Simulation summary

At the HSE06 hybrid DFT level, a substitutional Bi impurity at the W site in WO3 (space group P21/c, no. 14) (Δμ_i = 0 for all elements, relative to the elemental phases) (remark: a hybrid suits this metal reservoir poorly; not checked against measurements) shows a formation energy with Fermi level in mid gap of 7.95 eV, a most stable charge with Fermi level in mid gap of -1 e, a formation energy with Fermi level at valence band top (charge +3) of 5.39 eV, a formation energy with Fermi level at valence band top (charge +1) of 7.46 eV, a formation energy with Fermi level at valence band top (charge -1) of 9.54 eV and a formation energy with Fermi level at valence band top (charge -3) of 14.37 eV. At the rev-vdW-DF2//r2SCAN+rVV10 level, the etch step (*O)SiF3 + HCl(g) → *OH + SiClF3(g) (HCl breaking the last Si-O back bond; once the site has reacted with 2 HF; the site also has a dative bond to *NH2) on amorphous Si2N2O with 1.7 × 10¹⁴ NH2/cm², 3.4 × 10¹⁴ OH/cm² and 3.4 × 10¹⁴ NH/cm² (at the Si that loses its 1.77 Å bond, starting from F at 1.64, 1.64, 1.67 Å, N at 1.75 Å and O at 1.77 Å, 1.18 nm² surface cell) (remark: not checked against measurements; one patch of a glass that a learned potential made; one site of one small amorphous model; the reference surface relaxed to a lower form; the surface is metastable, as it has a lower form) shows a reaction energy (from the separated reactants to the separated products, at the best site found) of 0.09 eV. At the DFT-LDA level, Hf0.5Zr0.5O2:(Sc,F) in the polar Pca2₁ phase, 3.12% cation-site Sc and 1.56% anion-site F (stress-free, Zr16Hf15ScO63F SQS supercell, one configuration) (remark: not checked against measurements) shows a lattice constant a of 5.196 Å, a lattice constant b of 4.996 Å and a lattice constant c of 5.017 Å. According to r2SCAN meta-GGA, a substitutional Re impurity at the Ti site in Ti2AlN (space group P63/mmc, no. 194) (remark: not checked against measurements) has a solution energy (against bulk Re and bulk Ti) of 2.33 eV. According to r2SCAN with HSE06 band edges, a substitutional Pb impurity at the Hf site in HfZrO4 (space group P21, no. 4) (atomically ordered alloy) (remark: spin-orbit coupling matters here, and is left out; the host's gap may be too narrow) has a transition level above valence band (0/-2) of 2.98 eV and a transition level below conduction band (0/-2) of 2.72 eV. According to ωB97X-V, the gas-phase protolysis Ru(Me-amd)2(CO)2 + CH3OH → Ru(Me-amd)(CH3O)(CO)2 + HMe-amd (HMe-amd: N,N'-dimethylacetamidine, Me-amd: N,N'-dimethylacetamidinate) has a Ru-O distance (new bond in the first product) of 1.94 Å, a Ru-O Mayer bond order (new bond in the first product) of 0.78 and a Hirshfeld charge on the Ru in the first product of 0.47 e. According to HSE06 on r2SCAN geometries, an O atom (bonded to 2 In and 1 Zn; to 3 In and 1 Zn without the defect; 2.20 Å from the defect) at interstitial H (charge -1; as H on metal; nearest metals In at 1.8 Å, In at 1.9 Å, In at 2.8 Å, Ga at 3.1 Å and In at 3.5 Å) in amorphous phase of In-Ga-Zn-O with 5:1:6 cation stoichiometry (remark: such values missed their lab check; a learned potential made the glass; usually not the lowest form at this charge; includes a lasting rearrangement of the glass) has a quadrupole coupling C_Q of ¹⁷O of 4.14 MHz. At the RPBE on rescaled r2SCAN geometries level, a free-standing (111) slab, 0.71 nm thick, of Ag (space group Fm-3m, no. 225) (slab of 3 atomic layers, ordered H adlayer (6.9 atoms/nm²) on the top surface, 300 K, transport along [10-1]) (remark: not checked against measurements) shows a ballistic conductance per width of 4.58 G₀/nm, a ballistic conductance per cross-sectional area of 0.487 ×10¹⁵ S/m², a ratio to the bulk's ballistic conductance per area of 0.562, a ratio to the bulk's conductivity (at the same constant relaxation time) of 0.403 and a ratio to the clean film's ballistic conductance (along the same crystal direction) of 0.537.